Crystal; System; Method; Remark; Thermochemical threshold Eth(0 K) [eV]
electron-impact fragmentation of HOI gas into the anion OH⁻ and the atomic cation I⁺; -; PBE0-D3(BJ)//ωB97X-D3(BJ); not checked against measurements; 10.73
the gas-phase dissociative electron attachment e⁻ + MoHF2 → MoHF + F⁻; -; r2SCAN-D4//ωB97X-D3(BJ); not checked against measurements; 2.08
gas-phase EI fragmentation pathway RuBr2(CO) + e⁻ → [RuBr2]⁺ + CO + 2e⁻; -; B2GP-PLYP-D3(BJ)//ωB97X-D3(BJ); "not checked against measurements; a ground state's spin is unsure"; 10.72
electron-induced dipolar dissociation of gaseous GaHBr2 into H⁻ and GaBr2⁺; -; B2GP-PLYP-D3(BJ)//ωB97X-D3(BJ); not checked against measurements; 10.36
electron-induced dipolar dissociation of gaseous GaCl2Br into Br⁻ and GaCl2⁺; -; CCSD(T)//ωB97X-D3(BJ); not checked against measurements; 8.44
the gas-phase dissociative electron attachment e⁻ + Hdmae → NMe2 + CH2CH2OH⁻; parent molecule: 2-dimethylaminoethanol; PBE0-D3(BJ)//ωB97X-D3(BJ); not checked against measurements; 2.74
gas-phase dissociative ionization e⁻ + Se(NMe2)(OH) → Se(OH)⁺ + NMe2 + 2 e⁻; -; B2GP-PLYP-D3(BJ)//ωB97X-D3(BJ); not checked against measurements; 11.33
electron-impact fragmentation of AlCl2(OH2) gas into the anion AlCl2⁻ and the cation H2O⁺; -; PBE0-D3(BJ)//ωB97X-D3(BJ); not checked against measurements; 11.00
dissociative electron attachment to gas-phase PF4 yielding F⁻ and PF3; -; ωB97M-V//ωB97X-D3(BJ); not checked against measurements; -1.03
gas-phase dissociative electron attachment e⁻ + As(SiMe3)Cl2 → AsCl2 + SiMe3⁻; -; ωB97M-V//ωB97X-D3(BJ); not checked against measurements; 1.88
gas-phase ion-pair formation e⁻ + SiCpF → SiCp⁺ + F⁻ + e⁻; -; B2GP-PLYP-D3(BJ)//ωB97X-D3(BJ); not checked against measurements; 7.87
electron-induced dipolar dissociation of gaseous AsHI into H⁻ and AsI⁺; -; r2SCAN-D4//ωB97X-D3(BJ); not checked against measurements; 10.54
the gas-phase dissociative ionization e⁻ + TiCl(NMe2)2 → Ti(NMe2)2 + Cl⁺ + 2 e⁻; -; r2SCAN-D4//ωB97X-D3(BJ); not checked against measurements; 18.16
electron-induced dipolar dissociation of gaseous Sn(O)H into H⁻ and SnO⁺; -; B2GP-PLYP-D3(BJ)//ωB97X-D3(BJ); not checked against measurements; 9.63
gas-phase dissociative electron attachment e⁻ + ZrCp(OH)2 → ZrCp(OH) + OH⁻; -; PBE0-D3(BJ)//ωB97X-D3(BJ); not checked against measurements; 3.70
gas-phase ion-pair formation e⁻ + ZnCl(acac) → ZnCl⁻ + acac⁺ (rearranged) + e⁻; acac: acetylacetonato; ωB97M-V//ωB97X-D3(BJ); not checked against measurements; 10.26
gas-phase ion-pair formation e⁻ + HF → F⁻ + H⁺ + e⁻; -; CCSD(T)//ωB97X-D3(BJ); not checked against measurements; 16.06
gas-phase dissociative electron attachment e⁻ + SnMe3(SiMe3) → SnMe2(SiMe3)⁻ + CH3; -; PBE0-D3(BJ)//ωB97X-D3(BJ); not checked against measurements; 1.25
dissociative electron ionisation of an isolated TeO(OH)2 molecule into Te(OH)2⁺, atomic oxygen and 2 outgoing electrons; -; ωB97M-V//ωB97X-D3(BJ); not checked against measurements; 12.39
gas-phase ion-pair formation e⁻ + Mg(OEt) → Mg⁺ + OEt⁻ + e⁻; -; PBE0-D3(BJ)//ωB97X-D3(BJ); not checked against measurements; 8.47
gas-phase ion-pair formation e⁻ + W(CO)(PH3) → W(PH3)⁻ (rearranged) + CO⁺ + e⁻; -; ωB97M-V//ωB97X-D3(BJ); not checked against measurements; 13.40
the gas-phase ion-pair formation e⁻ + In(OiPr)2 → In(OiPr)⁻ + OiPr⁺ (rearranged) + e⁻; -; B2GP-PLYP-D3(BJ)//ωB97X-D3(BJ); not checked against measurements; 6.69
the gas-phase dissociative ionization e⁻ + GaF3(C2H4) → GaF2(C2H4)⁺ + F + 2 e⁻; -; B2GP-PLYP-D3(BJ)//ωB97X-D3(BJ); not checked against measurements; 12.90
electron-induced dipolar dissociation of gaseous SnH(OH)2 into H⁻ and Sn(OH)2⁺; -; CCSD(T)//ωB97X-D3(BJ); not checked against measurements; 9.71